DFT results

Within PW91, SiGe (#51) ((100) in-plane biaxial strain of +1.2%) is found to have a softest optical mode frequency at q = 0 (negative if unstable) of 101.7 cm⁻¹.

NbW2CN2 (#8) ((001) in-plane biaxial strain of +1.5%) was studied in PET-MAD-S 1.6 (machine-learned potential), where its mean atomic volume equals 10.7 Å³/atom.

Within DFT (r2SCAN), SrCd3F8 (#221) is found to have a mean atomic volume of 13.8 Å³/atom.

SnGe2Se2Te (P3m1) was studied in rev-vdW-DF2, where its mean atomic volume equals 26.0 Å³/atom.

Within rev-vdW-DF2, CdSiF6 (#123) is found to have a ρ_calc of 3.036 g/cc, an average nearest-neighbor distance of 1.849 angstrom, an a-axis length of 4.012 angstrom and an average Cd-site bond length (4 nearest neighbors) of 2.006 angstrom.

Within DFT (LDA), a sheet of GaSe is found to have a calculated band-gap energy of 1.76 eV.

Within DFT-PBE, HgMnTe2 (#8) is found to have a formation enthalpy of -0.31 eV per atom.

PbCdTe2 (#166) (+2.4% uniaxial deformation along [0001], cell otherwise fixed) was studied in DFT (r2SCAN) (remark: doubtful: the gap is so narrow that the bands may be crossed or inverted), where its calculated band-gap energy equals 0.09 eV.

Within DFT-PBEsol, lanthanum copper oxytelluride (LaCuOTe) (#129) is found to have a mean atomic volume of 19.6 Å³/atom.

TaAlCo6 (#187) was studied in DFT (r2SCAN), where its ρ_calc equals 10.00 g/cc, its average nearest-neighbor distance equals 2.483 angstrom, its a-axis length equals 5.074 angstrom, its unit cell dimension c equals 4.182 angstrom and its average Al-site bond length (12 nearest neighbors) equals 2.549 angstrom.

ScInN2 (#129) was studied in PET-OMAD-S (machine-learned potential), where its mean atomic volume equals 11.9 Å³/atom.

Within MACE-MPA-0 (machine-learned potential), TiSi3C4 (#156) is found to have a C44 of 81.43 GPa, a Poisson's ratio (Voigt–Reuss–Hill average) of 0.272, a longitudinal sound velocity v_l (polycrystalline) of 9.941 km s⁻¹, a polycrystalline transverse sound velocity of 5.564 km s⁻¹ and a Debye characteristic temperature from elastic data of 822.1 K.

Within rev-vdW-DF2, WZrSe3Te (#156) is found to have an electronic density of states near the Fermi level (within about 0.2 eV) of 0.275 states/eV per atom.

Within DFT-PBE, Pt3PdGe4 (#6) (uniaxial strain ε = -2% along [010]) is found to have a mean atomic volume of 16.7 Å³/atom.

Within vdW-DF-C09, Sn2S3Te (#156) is found to have an electronic density of states near the Fermi level (within about 0.2 eV) of 0.247 states/eV per atom.

Within PET-MAD-S 1.6 (machine-learned potential), MoSiC2 (#160) (remark: without LO-TO splitting) is found to have a highest phonon wavenumber at q = 0 (without LO–TO splitting) of 766 cm⁻¹.